I-42d CdSiAs2(101) on I-42d ZnGeAs2(101), fit 2 | r²SCAN+rVV10 (remark: not checked against measurements) | VBM of CdSiAs2 relative to ZnGeAs2 -0.27 eV | CBM of CdSiAs2 relative to ZnGeAs2 0.25 eV
film of PdGa(110) [P213] on copper indium telluride (110) [I-42d] | r²SCAN+rVV10 with HSE06 band edges (remark: this method failed a lab check: a barrier's change between two metals on one substrate) | n-type barrier height 0.37 eV | p-type barrier height 0.46 eV
substitutional Bi on Ge or Si sites at the Ge/Si0.25Ge0.75(001) interface, 1.59×10¹⁴ cm⁻² | r²SCAN (remark: the alloy is an ordered stand-in) | energy difference ΔE for Ge-site substitution in the first Ge atomic layer, measured from the main interface site 0.00 eV | total energy with the impurity replacing Ge in the interior of Ge minus that with it at the main interface site 0.02 eV
6H-SiC(000-1)–platinum interface | r²SCAN | interfacial energy -1.76 J m-2
zirconium silicate (110) [I41/amd] on a tungsten(110) [Im-3m] substrate | r²SCAN+rVV10 (remark: this method missed its lab check) | optical dielectric constant of the film along the surface normal 3.83
1L-GaSe/tantalum(100) | r²SCAN+rVV10 (remark: the sheet didn't stay whole) | unrelaxed interfacial cleavage energy 5.391 J m-2 | interlayer distance 1.606 Å | work function Φ of the contact 3.987 eV | E_vac(with sheet) − E_vac(without sheet) 1.148 eV
tin disulfide (0001) [P-3m1] on a gallium nitride (111)A [F-43m] substrate | r²SCAN+rVV10 | separation work 1.22 J m-2 | shortest distance across the interface 1.67 Å | interface dipole 0.46 eV
1L-SnSe/palladium(110) | r²SCAN+rVV10 with HSE06 band edges (remark: the sheet didn't stay whole; this method failed a lab check: a barrier's change between two contacts, against spectra) | n-type barrier height 0.828 eV | p-type barrier height 0.717 eV
nickel monoaluminide (110) [Pm-3m] on a gadolinium antimonide (100) [Fm-3m] substrate | r²SCAN+rVV10 | separation work 1.62 J m-2 | shortest distance across the interface 2.63 Å | contact potential across the interface 0.81 eV
potassium selenide (110) [Fm-3m]/CuBS2(101) [I-42d] stack | r²SCAN+rVV10 with HSE06 band edges | VBM of K2Se relative to CuBS2 -0.31 eV | CBM of K2Se relative to CuBS2 -0.08 eV
zinc telluride (001)–niobium disilicide interface | r²SCAN with HSE06 band edges (remark: this method failed a lab check: a barrier's change between two contacts on one III–V crystal; this method failed a lab check: a barrier's change between two nitrides or other such compounds on Si or Ge) | n-type barrier height 1.39 eV | p-type barrier height 0.57 eV
LiPb(01-12) [R-3m] on a VTc(110) [Pm-3m] substrate | r²SCAN+rVV10 | separation work 2.50 J m-2 | shortest distance across the interface 2.78 Å | contact potential across the interface -1.06 eV
iridium(001) coating on hafnium silicate (101) | r²SCAN+rVV10 (remark: this method failed a lab check: a work of adhesion's change between two substrates) | ideal work of separation (W_sep) 1.87 J m-2 | adhesion energy Wad (capped at twice the metal's surface energy) 1.87 J m-2 | wetting angle θ 118 deg
lead(111) coating on palladium silicide (0001) | r²SCAN+rVV10 | ideal work of separation (W_sep) 1.76 J m-2 | adhesion energy Wad (capped at twice the metal's surface energy) 0.93 J m-2 | wetting angle θ 0 deg | interfacial distance 2.05 Å
boron arsenide (110) [F-43m]/beryllium sulfide (110) [F-43m] stack | HSE06 | VBM of BAs relative to BeS 2.48 eV
Te replacing As at the interface between Al0.5Ga0.5As and the GaAs(001) substrate, 1.56×10¹⁴ cm⁻² | r²SCAN | ΔE (substituting for As in bulk GaAs, relative to the main interface site) -0.01 eV | E(As site, 7th GaAs atomic layer) − E(main interface site) -0.01 eV | relative energy (substituting for As in atomic layer 3 of GaAs, vs. main interface site) 0.00 eV | energy with respect to the main interfacial site when replacing arsenic in the first atomic layer of GaAs 0.01 eV | relative energy (As site in the 2nd atomic layer of Al0.5Ga0.5As vs. main interface site) 0.03 eV | ΔE (substituting for As in bulk Al0.5Ga0.5As, relative to the main interface site) 0.00 eV
Ga0.6875In0.3125As/Al0.25In0.75As heterojunction, coherently strained to (001)-oriented InP | HSE06 + SOC | CBM of Al0.25In0.75As relative to Ga0.6875In0.3125As 0.157 eV | VBM of Ga0.6875In0.3125As relative to Al0.25In0.75As 0.133 eV | calculated band gap of Ga0.6875In0.3125As 0.589 eV | calculated band gap of Al0.25In0.75As 0.878 eV
film of La2BiO2(103) [I4/mmm] on indium antimonide (110) [F-43m] | r²SCAN+rVV10 with HSE06 band edges (remark: this method failed a lab check: a barrier's change between two metals on one substrate) | n-type barrier height -0.46 eV | p-type barrier height 0.55 eV
silver gallium telluride (103) [I-42d]/molybdenum disulfide (0001) [P63/mmc] stack | r²SCAN+rVV10 with HSE06 band edges | VBM of AgGaTe2 relative to MoS2 0.61 eV | CBM of AgGaTe2 relative to MoS2 0.23 eV
C2/c Y2SiO5(11-1) on Fm-3m Mg2Sn(111) | r²SCAN+rVV10 | separation work 1.18 J m-2 | shortest distance across the interface 1.97 Å | interface dipole -1.36 eV
zinc oxide (0001)–Zr3Cu4Si2 interface | r²SCAN | interfacial energy -2.97 J m-2
silicon nitride (10-10) [P31c] on a LaAsTe(001) [Pnma] substrate | r²SCAN+rVV10 | separation work 1.94 J m-2 | shortest distance across the interface 2.37 Å | interface dipole 0.12 eV
diamond(100)–TiRh3 interface | r²SCAN | interfacial energy 3.65 J m-2
Ce(111) on K-ended KMgF3(001) (cubic perovskite structure) | r²SCAN+rVV10 (remark: this method failed a lab check: a work of adhesion's change between two substrates) | ideal work of separation (W_sep) 0.45 J m-2 | adhesion energy Wad (capped at twice the metal's surface energy) 0.45 J m-2 | wetting angle θ 133 deg
LaRh(010) [Cmcm] on a CuPN2(101) [I-42d] substrate | r²SCAN+rVV10 (remark: this method failed a lab check: work of separation) | separation work 3.12 J m-2
molybdenum ditelluride/ZnPS3 heterobilayer | r²SCAN+rVV10 with HSE06 band edges (remark: this method failed a lab check: barrier for holes) | VBM of ZnPS3 relative to MoTe2 -1.694 eV
P-3m1 La2O3(0001) on P2/c MgWO4(010) | r²SCAN+rVV10 | separation work 1.00 J m-2 | shortest distance across the interface 1.90 Å | interface dipole -0.07 eV
sodium tantalate/Bi0.5La0.5ScO3 heterojunction, coherently strained to (001)-oriented GdScO3 | a dielectric-dependent hybrid + SOC | VBM of NaTaO3 relative to Bi0.5La0.5ScO3 -0.896 eV | calculated band gap of NaTaO3 4.162 eV | calculated band gap of Bi0.5La0.5ScO3 3.787 eV
germanium selenide (001) [Pnma] on an iron monosilicide (110) [P213] substrate | r²SCAN+rVV10 | separation work 1.22 J m-2 | shortest distance across the interface 2.28 Å | interface dipole -1.28 eV
R-3m PdCoO2(0001) on I4/mmm NbPd3(112) | r²SCAN+rVV10 | separation work 5.08 J m-2 | shortest distance across the interface 2.58 Å | contact potential across the interface -0.33 eV
rhenium(0001) coating on tungsten disilicide (101) | r²SCAN+rVV10 (remark: this method failed its lab check) | ideal work of separation (W_sep) 4.39 J m-2 | adhesion energy Wad (capped at twice the metal's surface energy) 4.39 J m-2 | wetting angle θ 68 deg
Cu3Al(001) [Pmmn] on a Bi2Te2S(0001) [R-3m] substrate | r²SCAN+rVV10 (remark: this method failed a lab check: work of separation) | separation work 0.69 J m-2